Calculations on CH3CH2OH* → CH3CHOH* + H* on Mo(110) precovered with 5.3 Br/nm² (1.12 nm² cell) with harmonic transition-state theory on optB88-vdW//rev-vdW-DF2 (remark: the same calculation in rev-vdW-DF2 missed its lab check on clean surfaces' barriers; the layer rearranges into a higher form than its reference, and a lower one may exist; the barrier may be too high, as the path starts above the reactants' lowest state) yield a log10(k_f/s⁻¹) at 200 °C of 3.0, a log10(k_f/s⁻¹) at 300 °C of 4.5, a log10(k_f/s⁻¹) at 400 °C of 5.5 and a common logarithm of the rate constant of the back reaction in s⁻¹ per site, at 300 °C and unit coverages of 6.3.

With harmonic transition-state theory on r2SCAN+rVV10//rev-vdW-DF2, we obtain for the reaction Ru(CH3C(O)CC(CH3)O)(acac)2* → Ru(acac)2* + CH3C(O)CC(CH3)O* on Ru/Si-terminated CsCl-type RuSi(110) (acac: acetylacetonate) (remark: the same calculation in rev-vdW-DF2 missed its lab check on barriers) a log10(k_f/s⁻¹) at 200 °C of 8.6, a log10(k_f/s⁻¹) at 300 °C of 9.3, a log10(k_f/s⁻¹) at 400 °C of 9.8 and a common logarithm of the rate constant of the back reaction in s⁻¹ per site, at 300 °C and unit coverages of 6.8.

With harmonic transition-state theory on RPBE//rev-vdW-DF2, we obtain for H2_ads + Cl_ads -> HCl_ads + H_ads on Al3Ti(110) (Al-terminated) (remark: DFT didn't follow the whole path) a log10 k_fwd (s⁻¹ per site, unit coverages) at 200 °C of -4.5, a log10 k_fwd (s⁻¹ per site, unit coverages) at 300 °C of -2.1, a log10 k_fwd (s⁻¹ per site, unit coverages) at 400 °C of -0.4 and a common logarithm of the rate constant of the back reaction in s⁻¹ per site, at 300 °C and unit coverages of 9.6.

With harmonic transition-state theory on r2SCAN+rVV10//rev-vdW-DF2, we obtain for the elementary step *PH → *H + *P on the Al-terminated (100) surface of RuAl (remark: the same calculation in rev-vdW-DF2 missed its lab check on barriers) a log10(k_f/s⁻¹) at 200 °C of 10.9, a log10(k_f/s⁻¹) at 300 °C of 11.3, a log10(k_f/s⁻¹) at 400 °C of 11.5 and a common logarithm of the rate constant of the back reaction in s⁻¹ per site, at 300 °C and unit coverages of 6.2.

Calculations on H atom transfer from adsorbed C2H6 to the Si-terminated (112) surface of tetragonal MoSi2, leaving C2H5* with harmonic transition-state theory on optB88-vdW//rev-vdW-DF2 (remark: the same calculation in rev-vdW-DF2 missed its lab check on barriers) yield a log10(k_f/s⁻¹) at 200 °C of -2.7, a log10(k_f/s⁻¹) at 300 °C of -0.3, a log10(k_f/s⁻¹) at 400 °C of 1.4, a common logarithm of the rate constant of the back reaction in s⁻¹ per site, at 300 °C and unit coverages of -5.9 and a log10 of the reactive uptake coefficient per gas-surface collision at T = 300 °C of -11.8.

With harmonic transition-state theory on r2SCAN+rVV10//rev-vdW-DF2, we obtain for the dissociation of adsorbed CH3C(O)2CHC(CH3)O into adsorbed acetylacetonate and adsorbed O on Ni(111) (acac: acetylacetonate) (remark: the same calculation in rev-vdW-DF2 missed its lab check on barriers) a log10(k_f/s⁻¹) at 200 °C of 11.7, a log10(k_f/s⁻¹) at 300 °C of 11.9, a log10(k_f/s⁻¹) at 400 °C of 12.1 and a common logarithm of the rate constant of the back reaction in s⁻¹ per site, at 300 °C and unit coverages of 4.6.

With harmonic transition-state theory on rev-vdW-DF2, we obtain for the reaction CHCHC* → CHC* + CH* on Si-terminated NiSi2(111) (remark: this method missed its lab check on barriers; a much lower path may exist) a log10(k_f/s⁻¹) at 200 °C of -14.0, a log10(k_f/s⁻¹) at 300 °C of -9.3, a log10(k_f/s⁻¹) at 400 °C of -5.9 and a common logarithm of the rate constant of the back reaction in s⁻¹ per site, at 300 °C and unit coverages of 3.3.

With harmonic transition-state theory on rev-vdW-DF2, we obtain for the H-transfer step from adsorbed CH3C(C)CHC(CH)CH3 to the Ru(0001) surface, CH3C(C)CHC(CH)CH3* → CH3C(C)CHC(C)CH3* + H* (remark: this method missed its lab check on barriers) a log10(k_f/s⁻¹) at 200 °C of 12.3, a log10(k_f/s⁻¹) at 300 °C of 12.5, a log10(k_f/s⁻¹) at 400 °C of 12.6 and a common logarithm of the rate constant of the back reaction in s⁻¹ per site, at 300 °C and unit coverages of 8.1.

With harmonic transition-state theory on rev-vdW-DF2, we obtain for the reaction NH3* + Cl* → NH2* + HCl* on Si-terminated PtSi(011) (axes b < a < c) (remark: this method missed its lab check on barriers) a log10 k_fwd (s⁻¹ per site, unit coverages) at 200 °C of 1.4, a log10 k_fwd (s⁻¹ per site, unit coverages) at 300 °C of 3.7, a log10 k_fwd (s⁻¹ per site, unit coverages) at 400 °C of 5.3 and a common logarithm of the rate constant of the back reaction in s⁻¹ per site, at 300 °C and unit coverages of 12.3.

Calculations on the reaction Rh(CH2CHCH)(CO)2* → Rh(CO)2* + CH2CHCH* on Rh(111) with harmonic transition-state theory on r2SCAN+rVV10//rev-vdW-DF2 (remark: the same calculation in rev-vdW-DF2 missed its lab check on barriers; DFT didn't follow the whole path; the slab's lower magnetic state isn't used) yield a log10(k_f/s⁻¹) at 200 °C of 6.9, a log10(k_f/s⁻¹) at 300 °C of 8.0, a log10(k_f/s⁻¹) at 400 °C of 8.8 and a common logarithm of the rate constant of the back reaction in s⁻¹ per site, at 300 °C and unit coverages of 8.1.

Calculations on CH4* dissociation to CH3* + H* on the CoSi(100) surface exposing both Co and Si with harmonic transition-state theory on rev-vdW-DF2 (remark: this method missed its lab check on barriers) yield a log10(k_f/s⁻¹) at 200 °C of 5.1, a log10(k_f/s⁻¹) at 300 °C of 6.1, a log10(k_f/s⁻¹) at 400 °C of 6.9, a common logarithm of the rate constant of the back reaction in s⁻¹ per site, at 300 °C and unit coverages of 8.9 and a log10 of the reactive uptake coefficient per gas-surface collision at T = 300 °C of -5.6.

With harmonic transition-state theory on rev-vdW-DF2, we obtain for CH2N(ads) → HCN(ads) + H(ads) on NiSi(010) (Ni/Si termination, b < a < c) (remark: this method missed its lab check on barriers) a log10(k_f/s⁻¹) at 200 °C of 3.8, a log10(k_f/s⁻¹) at 300 °C of 5.5, a log10(k_f/s⁻¹) at 400 °C of 6.7 and a common logarithm of the rate constant of the back reaction in s⁻¹ per site, at 300 °C and unit coverages of 4.9.

With harmonic transition-state theory on RPBE//rev-vdW-DF2, we obtain for the elementary step CH3CHCH2* + * → CH2CHCH2* + H* on CoSi2(111) with Si termination (remark: the reactant is unbound in this method, so this means little) a log10(k_f/s⁻¹) at 200 °C of 8.3, a log10(k_f/s⁻¹) at 300 °C of 9.2 and a log10(k_f/s⁻¹) at 400 °C of 9.9.

With harmonic transition-state theory on RPBE//rev-vdW-DF2, we obtain for the elementary step CH3O* → HCHO* + H* on the Si-terminated (210) surface of HfSi (cell with b < c < a) a log10(k_f/s⁻¹) at 200 °C of -6.1, a log10(k_f/s⁻¹) at 300 °C of -3.0, a log10(k_f/s⁻¹) at 400 °C of -0.8 and a common logarithm of the rate constant of the back reaction in s⁻¹ per site, at 300 °C and unit coverages of 5.6.

With harmonic transition-state theory on optB88-vdW//rev-vdW-DF2, we obtain for H atom transfer from adsorbed (CH3)3CNH to the Si-terminated (112) surface of tetragonal WSi2, leaving (CH3)3CN* (remark: the same calculation in rev-vdW-DF2 missed its lab check on barriers) a log10(k_f/s⁻¹) at 200 °C of -2.5, a log10(k_f/s⁻¹) at 300 °C of 0.1, a log10(k_f/s⁻¹) at 400 °C of 1.9 and a common logarithm of the rate constant of the back reaction in s⁻¹ per site, at 300 °C and unit coverages of -0.9.

With harmonic transition-state theory on rev-vdW-DF2, we obtain for the reaction Ti(CH3CH(CH3)O)2* → Ti(CH3CH(CH3)O)(CH3C(CH3)O)* + H* on Si-terminated C49-TiSi2(021) (axes a < c < b) (remark: this method missed its lab check on barriers; the surface itself rearranges; the barrier may be too low, as DFT didn't follow the whole path; the saddle is mainly another motion than the bond's breaking) a log10(k_f/s⁻¹) at 200 °C of 1.5, a log10(k_f/s⁻¹) at 300 °C of 3.4, a log10(k_f/s⁻¹) at 400 °C of 4.8 and a common logarithm of the rate constant of the back reaction in s⁻¹ per site, at 300 °C and unit coverages of -0.2.